DFT results

compound  symmetry  system  theory  remark  result
H2 adsorbed on Al/Ir-terminated IrAl(110)  -  -  rev-vdW-DF2  -  intramolecular H–H bond length of the adsorbed species 0.75 Å
amorphous Si3N4 with 4.3 NH2 and 4.3 NH per 100 Å² of surface  -  MoO2Cl2 adsorbed on a full inhibitor layer of pivalic acid (bound by tBuCOOH + NH2* → C5H9O2* + NH3; 3.4 per nm²), less one molecule per cell,, 1.16 nm² periodic slab, gas held at 10 Pa  transition-state theory on r2SCAN+rVV10  not checked against measurements; one patch of a glass that a learned potential made; the slab has a lower form; with estimated vibrations  common logarithm of the fraction of sites occupied by the intact molecule at equilibrium at 400 °C, disregarding reactions -7.2
ruthenium monoaluminide  #221  exchange of a host Al atom with a neighboring Al vacancy, jump vector (1, 0, 0) in fractional coordinates, jump length 2.98 Å  r²SCAN  not checked against measurements; not relaxed in its magnetic state  saddle-point energy relative to the initial state 2.51 eV
Ti(HF)(NH)F3* dissociation into Ti(NH)F3* and HF* on the N/Ti-terminated TiN(100) surface  -  -  harmonic transition-state theory on optB88-vdW//rev-vdW-DF2  the same calculation in rev-vdW-DF2 missed its lab check on barriers; freeing the products takes more than this barrier; a reactant or product has no intact minimum  log10 kf(200 °C) in s⁻¹ 10.0; log10 kf(300 °C) in s⁻¹ 10.5; log10 kf(400 °C) in s⁻¹ 10.9